Calculations on Pb2ScPaS6 (R3) with r2SCAN+rVV10 shifted to the HSE06 gap yield a n(0) of 2.77, a high-frequency dielectric constant of 7.65, an optical constant n at 589 nm of 3.04, a long-wavelength birefringence of 0.103, a birefringence at a wavelength of 589 nm of 0.132 and a direct-transition absorption onset at α = 1 × 10⁴ cm⁻¹ of 2.76 eV.
With r2SCAN, we obtain for orthorhombic Sr2PtSn3 (Fmmm, #69) a Fermi-level density of states of 0.40 per eV per atom.
With r2SCAN, we obtain for hexagonal DyCo6Ge6 (P6/mmm, #191) an average atomic basin volume of dysprosium from Bader analysis of 14.3 Å^3, an average atomic basin volume of cobalt from Bader analysis of 11.5 Å^3 and an average atomic basin volume of germanium from Bader analysis of 14.9 Å^3.
Calculations on NbTe3 (P21/m) with r2SCAN+rVV10 yield a N(EF) including spin-orbit coupling of 0.35 per eV per atom.
With r2SCAN+rVV10, we obtain for monoclinic GeSbSe (C2/m, #12) a mdh* of 0.54 m_e, a NV (300 K) of 1e+19 cm^-3 and a splitting of the top two valence bands of 0.48 eV.
Calculations on SrPtAuSb2 (P21/m) with r2SCAN yield a spectral reflectance R(λ) at 450 nm of 43 %, a spectral reflectance R(λ) at 550 nm of 43 %, a spectral reflectance R(λ) at 633 nm of 46 % and a spectral reflectance R(λ) at 650 nm of 47 %.
With r2SCAN, we obtain for monoclinic Ti4NSe5 (C2/m, #12) a spectral reflectance R(λ) at 450 nm of 30 %, a spectral reflectance R(λ) at 550 nm of 42 %, a spectral reflectance R(λ) at 633 nm of 48 % and a spectral reflectance R(λ) at 650 nm of 48 %.
Calculations on K2CuCl4·2H2O (P42/mnm) with r2SCAN yield a magnetization M of 0.08 μB per atom.